wurtzite AlN [P63mc], B on Al's site next to a vacancy of Al, charge 0, spin 3/2, about C1 symmetry, nucleus: Al with 4 N at 1.86 to 1.93 Å, 3.57 Å from the atom with the most spin
functional: PBEsol on HSE06 geometries
quadrupole coupling eQVzz/h of ²⁷Al: 4.32 MHz
net spin on the atom (in its Voronoi cell): 0.002 electrons

sapphire (Al2O3), interstitial Cu atom (Cu_i), charge +2, spin 1/2, about Ci symmetry, nucleus: Al with 6 O at 1.82 to 2.08 Å, 2.84 Å from the atom with the most spin, mean of 2 alike
functional: DD-PBE0 on HSE06 geometries
quadrupole coupling eQVzz/h of ²⁷Al: -2.84 MHz
net spin on the atom (in its Voronoi cell): 0.000 electrons

β-Si3N4 [P63/m, no. 176], complex of Al on the Si site and C on the Si site (Al_Si–C_Si), charge 0, spin 1/2, about C1 symmetry, nucleus: Al with 4 N at 1.81 to 1.93 Å, part of the defect, 3.33 Å from the atom with the most spin
functional: HSE06
quadrupole coupling eQVzz/h of ²⁷Al: 5.63 MHz
field-gradient asymmetry η: 0.53
net spin on the atom (in its Voronoi cell): -0.001 electrons
net p spin on the atom (in its PAW sphere): -0.001 electrons

monoclinic HfO2 [P21/c, no. 14], complex of Al on the Hf site and N on the O site (Al_Hf–N_O), charge -1, spin 1/2, on the O site with 3 Hf at a mean 2.08 Å, about C1 symmetry, nucleus: Al with 5 O at 1.85 to 2.12 Å and 1 N at 1.99 Å, part of the defect, 1.99 Å from the atom with the most spin
functional: PBEsol on HSE06 geometries
remark: this charge is never the stable one
quadrupole coupling eQVzz/h of ²⁷Al: 4.50 MHz
net spin on the atom (in its Voronoi cell): -0.003 electrons

c-Si, complex of substitutional Al and an interstitial C atom (Al_Si–C_i), charge 0, spin 1/2, about C2v symmetry, nucleus: Al with 1 C at 1.88 Å and 2 Si at 2.35 Å, part of the defect, 1.88 Å from the atom with the most spin
functional: DD-PBE0 on HSE06 geometries
quadrupole coupling eQVzz/h of ²⁷Al: 35.4 MHz
net spin on the atom (in its Voronoi cell): 0.009 electrons